According to MACE-MPA-0 (machine-learned potential), CaZrSiGeO7 in P1 has an elastic Debye temperature θ$_{D}$ of 530.7 K.